Q: What does vdW-DF-cx give for Ti3AuRh2 in P4/mmm?
A: The net magnetization is 0.11 μB/atom.

Q: What does PBEsol give for SrMg$_2$AuGa in I4mm, #107?
A: The bulk modulus B$_0$ is 50 GPa.

Task: estimate the r2SCAN result for BeCdHg2Te4 in I-4.
Answer: formation enthalpy -0.34 eV per atom

Task: estimate the PET-OMat-S (machine-learned potential) result for Cd$_3$HgZn$_2$Te$_6$ in Cm, #8.
Answer: cell volume per atom 34.0 A^3/atom

Q: What does HSE06 give for TiVNb$_6$ in P4/mmm, #123?
A: The density of states N(E) averaged over approximately E$_F$ ± 0.2 eV is 1.294 states/eV per atom.

Q: What does GLLB-SC give for zinc-blende CdTe in F-43m (+1% uniaxial strain along [111], other dimensions held)?
A: The calculated band gap is 1.27 eV.
Experiment gives unstrained CdTe (F-43m) a band gap of 1.47 eV (direct).

Task: estimate the optB88-vdW result for ScPtCuIn in F-43m, #216.
Answer: formation enthalpy -0.68 eV per atom

Task: estimate the HSEsol+SOC result for Ca2AuCu3 in Cm.
Answer: density of states N(E) averaged over approximately E$_F$ ± 0.2 eV 0.317 states/eV per atom

Q: What does PBEsol give for Ba2SrMoO6 in Fm-3m?
A: The bulk modulus B$_0$ is 115 GPa.

Q: What does Hartree-Fock give for Cd2ZnSe3 in Cm?
A: The cell volume per atom is 29.2 A^3/atom.

Task: estimate the r2SCAN result for TlAl$_3$P$_4$ in P3m1, #156 (remark: without LO-TO splitting).
Answer: ω$_{max}$(Γ) 457 cm^-1

Task: estimate the HSE06+D3 result for Hg$_2$Br$_3$I in Cm, #8 (under 0.5 GPa).
Answer: cell volume per atom 34.8 A^3/atom

Task: estimate the HSE06 result for GaAl3N3As in P3m1.
Answer: formation enthalpy -0.72 eV per atom

Task: estimate the PBEsol result for PdAuCuSn$_2$ in P3m1, #156.
Answer: C$_{33}$ 190.3 GPa, C$_{44}$ 19.37 GPa, ħω_p (directional average) 5.947 eV, ħω_p,ab 6.497 eV, Drude plasma energy ħω_p along the c axis 4.655 eV and mean ρ$_0$ × λ over crystal directions 13.11 10⁻¹⁶ Ω m²

Q: What does r²SCAN-L give for WPt2 in I4/mmm?
A: The formation enthalpy is -0.16 eV per atom.

Task: estimate the PBEsol result for AgZr in P-3m1, #164 (remark: doubtful).
Answer: average band velocity magnitude at E$_F$ 3.037 10⁵ m/s

Q: What does r2SCAN give for InAl2NAs2 in P3m1 (-0.5% biaxial strain in the (0001) plane) (remark: without LO-TO splitting)?
A: The ω$_{max}$(Γ) is 695 cm^-1.

Task: estimate the PBEsol result for BaGe$_2$O$_3$ in Imma, #74.
Answer: softest optical mode frequency at q = 0 (negative if unstable) 44.08 cm^-1, direction-averaged optical dielectric constant 5.170 and directionally averaged long-wavelength refractive index 2.274

Task: estimate the r2SCAN result for PbTa$_2$O$_6$ in P4/mmm, #123 (+2.25% uniaxial deformation along [001]).
Answer: strain energy per atom 6.336 meV atom⁻¹ and tension-positive uniaxial stress 6.179 GPa

Task: estimate the r2SCAN result for MnAu2Ga in Fm-3m (+2.4% uniaxial strain along [110], other dimensions held).
Answer: calculated band gap 0.00 eV

Task: estimate the PBEsol result for ScPt2Ga in I-4m2.
Answer: softest optical mode frequency at q = 0 (negative if unstable) 88.64 cm^-1, e-ph resistivity at 300 K (I ∥ ab) 16.27 uOhm cm, phonon-limited electrical resistivity ρ$_c$ at 300 K 23.73 uOhm cm, e-ph coupling constant 0.354 and conduction-electron mean free path at 300 K 8.267 nm

Task: estimate the PBEsol result for CaZn$_2$O$_3$ in P31m, #157.
Answer: softest optical mode frequency at q = 0 (negative if unstable) 99.31 cm^-1, direction-averaged optical dielectric constant 4.353 and directionally averaged long-wavelength refractive index 2.086

Task: estimate the GFN1-xTB (tight binding) result for 2H-WSe2 in P63/mmc (+2.4% shear strain between [11-20] and [1-100]).
Answer: strain energy per atom 2.687 meV atom⁻¹ and shearing stress (τ) 1.900 GPa

Task: estimate the N12 result for Y2Ir2Ag in Immm.
Answer: formation enthalpy -0.54 eV per atom